{"compound": "antifluorite magnesium germanide", "system": "neutral Mg-on-Ge antisite defect, 24-site supercell, μ_Ge at the Ge-rich limit", "method": "PET-MAD-S 1.6 (machine-learned potential)", "formation energy [eV]": 3.99}
{"compound": "Ca2AgIn5", "space_group": "I4/mmm", "system": "neutral In interstitial, 32-atom cell, from the pure elements", "method": "rev-vdW-DF2", "remark": "doubtful: it includes the strain energy of another functional's geometry", "formation energy [eV]": -0.11}
{"compound": "Cu2NiMn (100)", "space_group": "I-4m2, no. 119", "system": "3.6 Å slab", "method": "PET-OMat-S (machine-learned potential)", "surface energy [J/m2]": 1.79}
{"compound": "Mo2Ta2Se5Te3", "space_group": "P3m1, no. 156", "system": "P-for-Te substitution (site 1 of 3), 1/9 substitution", "method": "HSE", "density of states within about 0.4 eV of the Fermi level [states/eV per atom]": 0.187, "spin polarisation near the Fermi level [%]": 13.91, "net spin moment of the cell [μB]": 4.754, "largest spin moment on one atom [μB]": 0.493}
{"compound": "A15 IrNb3", "system": "Lu-for-Nb substitution, 8.33% Lu doping", "method": "AM05", "density of states within about 0.4 eV of the Fermi level [states/eV per atom]": 0.699}
{"compound": "Zn2Cd2Se3Te", "space_group": "Cm, no. 8", "system": "Br-for-Se substitution (site 1 of 6), 1/12 substitution", "method": "r²SCAN", "lattice constant a [Å]": 28.69, "lattice constant b [Å]": 4.268, "lattice constant c [Å]": 7.449, "mean distance from the doped site to its 4 nearest neighbours [Å]": 2.799, "change in volume per atom [%]": 1.918}
{"compound": "Au6CsFrSe4", "space_group": "C2/m, no. 12", "method": "r²SCAN", "bulk modulus [GPa]": 13}
{"compound": "Cu16RuCo", "space_group": "C2/m, no. 12", "method": "r²SCAN", "density of states within about 0.4 eV of the Fermi level [states/eV per atom]": 0.455, "spin polarisation near the Fermi level [%]": -14.12, "largest spin moment on one atom [μB]": 1.852}
{"compound": "Ga2Zn2N2SO", "space_group": "Pm, no. 6", "method": "GGA-PBEsol", "density [g/cm³]": 5.402, "mean distance to the nearest neighbour [Å]": 1.980, "lattice constant a [Å]": 5.522, "lattice constant b [Å]": 3.276, "lattice constant c [Å]": 5.885, "β of the conventional cell [°]": 91.47}
{"compound": "Ag2PdF5 (110)", "space_group": "C2/c, no. 15", "system": "9.6 Å slab", "method": "r²SCAN", "ionization energy [eV]": 5.71}
{"compound": "Sr3Mn2O7", "space_group": "I4/mmm", "system": "neutral Mn vacancy, 48-atom cell", "method": "r2SCAN+rVV10", "remark": "not the ground state", "calculated widest gap near the Fermi level [eV]": 0.318, "calculated gap between filled and empty levels [eV]": 0.000}
{"compound": "Cu4Ca2GeAs3", "space_group": "C222, no. 21", "method": "LDA", "density of states within about 0.4 eV of the Fermi level [states/eV per atom]": 0.283}
{"compound": "AgAuHf (100)", "space_group": "P4/nmm, no. 129", "system": "8.6 Å slab", "method": "HISS+SOC", "remark": "doubtful: it includes the strain energy of another functional's geometry", "surface energy [J/m2]": 1.70}
{"compound": "Al5In3N8", "space_group": "Cm, no. 8", "method": "HSE", "calculated widest gap near the Fermi level [eV]": 2.860, "calculated gap between filled and empty levels [eV]": 2.860}
{"compound": "W3Si4", "space_group": "I4/mmm", "method": "HSE", "density of states within about 0.2 eV of the Fermi level [states/eV per atom]": 0.145}
{"compound": "AlMnSi (010)", "space_group": "Pnma, no. 62", "system": "6.0 Å slab", "method": "GGA-PBEsol", "calculated band gap [eV]": 0.00}
{"compound": "In2Al2PSb3", "space_group": "Cm", "method": "BEEF-vdW", "calculated band gap [eV]": 0.29}
{"compound": "Ir3Pt", "space_group": "C2/m", "system": "Pd substituting for Pt, 1 in 9", "method": "MACE-MPA-0 (machine-learned potential)", "substitution energy [eV]": 0.00}
{"compound": "ZrGeO4", "space_group": "I41/a", "system": "Cu substituting for Ge, 1 in 4", "method": "PBEsol+SOC", "net spin moment of the cell [μB]": 0.999, "largest spin moment on one atom [μB]": 0.331, "largest orbital moment on one atom, in size [μB]": 0.023}
{"compound": "enargite-type Cu3SbS4", "system": "Cd-for-Sb substitution, 1/4 substitution", "method": "HSE", "density of states within about 0.4 eV of the Fermi level [states/eV per atom]": 0.339}
{"compound": "In2Al4P3Sb3", "space_group": "P3m1", "system": "Si substituting for In (next to 3 P and 1 Sb), 1 in 8", "method": "GGA-PBEsol", "lattice constant a [Å]": 4.186, "lattice constant c [Å]": 20.49, "mean distance from the doped site to its 4 nearest neighbours [Å]": 2.396, "change in volume per atom [%]": -1.228}
{"compound": "IrSrSi (100)", "space_group": "P4/nmm, no. 129", "system": "8.2 Å slab", "method": "GGA-PBEsol", "calculated band gap [eV]": 0.00}
{"compound": "GaCu4Y5", "space_group": "P4/mmm, no. 123", "method": "GGA-PBEsol", "density of states within about 0.2 eV of the Fermi level [states/eV per atom]": 0.609, "shear modulus (Hill average) [GPa]": 37.86, "Young's modulus (Hill average) [GPa]": 97.54, "elastic constant C11 [GPa]": 119.4, "elastic constant C12 [GPa]": 54.63, "elastic constant C13 [GPa]": 56.32}
{"compound": "GaHf3C", "space_group": "Cmcm, no. 63", "system": "Mn-for-Hf substitution (14-fold site), 5.56% Mn doping", "method": "r²SCAN", "density of states within about 0.4 eV of the Fermi level [states/eV per atom]": 0.501, "spin polarisation near the Fermi level [%]": 1.38, "net spin moment of the cell [μB]": 2.988, "largest spin moment on one atom [μB]": 3.453}
{"compound": "Co5Ir (010)", "space_group": "Cm, no. 8", "system": "7.6 Å slab", "method": "GGA-PBEsol", "density of states within about 0.2 eV of the Fermi level [states/eV per atom]": 1.112, "spin polarisation near the Fermi level [%]": -47.66, "largest spin moment on one atom [μB]": 1.968}
{"compound": "Sn2Ge2Si3", "space_group": "P1, no. 1", "system": "P-for-Si substitution (site 5 of 6), 1/12 substitution", "method": "rev-vdW-DF2", "remark": "doubtful: it includes the strain energy of another functional's geometry", "substitution energy [eV]": 0.10}
{"compound": "Hf3ZrC2N2", "space_group": "R3m", "system": "neutral Hf vacancy (site 3 of 3), 32-atom cell", "method": "GGA-PBEsol", "density of states within about 0.4 eV of the Fermi level [states/eV per atom]": 0.177}
{"compound": "InSb2Te2Se2", "space_group": "P2/m, no. 10", "method": "rev-vdW-DF2", "mean distance from Te to its 3 nearest neighbours [Å]": 3.030, "mean distance from Se to its 3 nearest neighbours [Å]": 2.922}
{"compound": "YSbS3", "space_group": "P21/m", "method": "HISS", "calculated band gap [eV]": 1.63}
{"compound": "Sn6Cu5Co (11-20)", "space_group": "R-3, no. 148", "system": "10.6 Å slab", "method": "HSE03", "remark": "doubtful: it includes the strain energy of another functional's geometry", "surface energy [J/m2]": 0.98}
{"compound": "Sn2Mg6O", "space_group": "P-3m1, no. 164", "method": "SevenNet-l3i5 (machine-learned potential)", "shear modulus (Hill average) [GPa]": 17.21, "Young's modulus (Hill average) [GPa]": 47.46, "elastic constant C11 [GPa]": 87.95, "elastic constant C12 [GPa]": 52.49, "elastic constant C13 [GPa]": 55.59, "elastic constant C33 [GPa]": 82.74}
{"compound": "Zr6N2O", "space_group": "Pnnm, no. 58", "system": "neutral O monovacancy, 36-atom supercell, elemental reference states", "method": "HSE", "remark": "doubtful: it includes the strain energy of another functional's geometry", "formation energy [eV]": 5.30}